Calculated properties

r²SCAN + T-matrix and Boltzmann transport run on diamond cubic Si (space group No. 227), substitutional selenium atom (SeSi), charge +1, 1 unpaired electron, no free-carrier scattering, 1e20 defects/cm³ (remark: this method missed its lab check on dopants that give free carriers; leaves out scattering by the defect's spin or reorientation) finished: lattice thermal conductivity at room temperature with a boundary scattering length of 20 nm = 12.7 W/m-K, lattice thermal conductivity at room temperature with a boundary scattering length of 100 nm = 22.4 W/m-K, lattice thermal conductivity at room temperature with a boundary scattering length of 1000 nm = 34.3 W/m-K
r²SCAN + T-matrix and Boltzmann transport run on 4H-SiC (space group P63mc), Au on C's site, 4H polytype, hexagonal (h) C site, charge +1, no free-carrier scattering, averaged over directions (remark: this method missed its lab check on dopants that give free carriers; the defect's scattering is probably a little low; rough, as it's largely extrapolated to long waves) finished: phononic thermal conductivity at room temperature with 1 × 10²¹ defects per cubic centimetre = 16.6 W/m-K
PBEsol (partly with r²SCAN force constants) + T-matrix and Boltzmann transport run on zinc-blende ZnSe (space group F-43m), Sn on Zn's site, charge +2, no free-carrier scattering, 1e20 defects/cm³ (remark: the same calculation in r2SCAN missed its lab check on dopants that give free carriers; the defect's scattering is probably a little low; the change in the bonds probably reaches beyond the atoms calculated) finished: lattice thermal conductivity at room temperature with a boundary scattering length of 20 nm = 3.27 W/m-K, lattice thermal conductivity at room temperature with a boundary scattering length of 100 nm = 6.33 W/m-K, lattice thermal conductivity at room temperature with a boundary scattering length of 1000 nm = 11.1 W/m-K
HSE06 (partly with r²SCAN force constants) + T-matrix and Boltzmann transport run on wurtzite BeO, V_Be, charge -2, no free-carrier scattering, averaged over directions (remark: the same calculation in r2SCAN missed its lab check on dopants that give free carriers; the defect's scattering is probably a little low; a lower structure may have been missed; this charge state may not be the stable one) finished: lattice thermal conductivity at room temperature for a defect concentration of 1 × 10¹⁷ cm⁻³ = 382 W/m-K, lattice thermal conductivity (LTC) with 1 × 10^18 defects/cm^3 at room temperature = 377 W/m-K, κ_lat(300 K) at a defect concentration of 1×10¹⁹ cm⁻³ = 338 W/m-K, 300 K lattice thermal conductivity at a defect density of 1E20 cm-3 = 192 W/m-K, phononic thermal conductivity at room temperature with 1 × 10²¹ defects per cubic centimetre = 68.9 W/m-K